At the r²SCAN with spin–orbit coupling level, Ra2InSbO6 (space group Fm-3m) shows a spin-orbit splitting energy Δ0 of the valence band of 0.018 eV, a valence-band spin splitting Δv of 0.00 meV, a valence-band spin-splitting constant of 0.00 eV Å, a conduction band spin-splitting energy of 0.00 meV and a spin-splitting coefficient αCB of 0.00 eV Å.
At the r²SCAN level, UFeB4 (space group Pbam) shows a magnetic moment of 0.47 μ_B/atom.
At the r²SCAN level, BaZn12 (space group No. 139) shows a V/N of 16.6 Å³/atom.
At the r²SCAN level, CaPtZn (space group No. 194) shows a heat of formation of -0.80 eV per atom.
According to r²SCAN, Co5La (space group No. 74) has a La 5d projected DOS at the Fermi level (states/eV per La atom) of 0.39, a La 4f projected DOS at the Fermi level (states/eV per La atom) of 0.081 and a Co 3d projected DOS at the Fermi level (states/eV per Co atom) of 0.73.
At the r²SCAN level, the 119Sn Mössbauer spectrum of Ca3Sn (space group P63/mmc) shows a Sn IS vs. CaSnO3 or SnO2 of 1.73 mm/s, a quadrupole splitting ΔEQ of Sn of 0.16 mm/s, a principal EFG component Vzz at the Sn site of -1.92 ×10²¹ V/m² and a Sn-site field-gradient asymmetry parameter of 0.00.
At the r²SCAN level, Al3Ta3Ti2 (space group No. 47) shows a Ti 3d projected DOS at the Fermi level (states/eV per Ti atom) of 1.10, a Ta 5d projected DOS at the Fermi level (states/eV per Ta atom) of 0.81 and an Al 3p projected DOS at the Fermi level (states/eV per Al atom) of 0.20.
At the r²SCAN+U level, F7Na3W (space group No. 8) shows a hole band mass in a direction inclined at 13° to [001] of 31 m_e and an effective hole mass parallel to b of 32 m_e.
At the r²SCAN+rVV10 level, Ir3La8PtTe4 (space group No. 166) shows a N(EF) with SOC of 0.82 per eV per atom.
According to r²SCAN+U, AlKMn3O8 (space group No. 8) has a magnetic moment of 0.00 μ_B/atom.
At the r²SCAN level, As2O16Rb4U3 (space group No. 11) shows a calculated smallest direct band-gap energy Eg,dir of 2.27 eV and a calculated band gap in the presence of spin-orbit coupling of 1.89 eV.
According to r²SCAN, CsPu(AsO4)2 (space group P-3) has a magnitude of ms(Pu) with SOC of 2.58 μ_B and a total spin moment (SOC included) of 2.84 μB per formula unit.